DFT results

Compound  Space group  System  Functional  Change in volume [%]
C4H12Cl2CoN20  #104  pressurized to 8 GPa  r2SCAN  -17.58
Zr3NiLiCuAl3  P-62c  at 6 GPa  r2SCAN  -4.601
RbMgBiCl6  #149  pressurized to 1.5 GPa  HSE06  -8.834
MoSiC2  P-4m2  at 2.5 GPa  r2SCAN  -1.143
Nb5Ni2  #139  pressurized to 4 GPa  r2SCAN  -2.013
InAl5As3P3  #156  pressurized to 6 GPa  HSE06  -6.391
Pb2Zn3S5  R3m  at 3 GPa  HSE06  -5.527
chromium hexafluoride  #148  pressurized to 2 GPa  r2SCAN+rVV10  -6.692
Li2SrGeSe4  I-42m  at 0.5 GPa  HSE06  -1.350
ordered Sn1.25Si0.75Pb  #156  pressurized to 1 GPa  r2SCAN  -2.202
MoCo2Pt  #139  pressurized to 10 GPa  PBEsol  -3.454
C3H6N6O5  #14  pressurized to 1.5 GPa  r2SCAN+D3(BJ)  -6.142
MnCo3Ga2  #164  pressurized to 1.5 GPa  r2SCAN  -0.807
stannite Cu2HgSiTe4  I-42m  at 2 GPa  HSE06  -3.493
CaAg2Se4  I41/a  at 2 GPa  r2SCAN  -4.620
Ni5Cu7  #156  pressurized to 4.5 GPa  PBEsol  -2.205
Ni8AuInSn2  #156  pressurized to 16 GPa  r2SCAN  -7.813
NaPdAu3C6N6  P312  at 8 GPa  r2SCAN  -16.70
LaCoSn6  #123  pressurized to 0.5 GPa  r2SCAN  -0.791
PdAuSb2  #164  pressurized to 2 GPa  r2SCAN  -1.858
TaW4Cr4  #139  pressurized to 6 GPa  r2SCAN  -2.021
C3H6N8O6  #2  pressurized to 1 GPa  r2SCAN+D3(BJ)  -5.071
V2MoNi  #123  pressurized to 6 GPa  r2SCAN  -2.512
OCl2  I41/amd  at 2 GPa  HSE06+D3  -18.92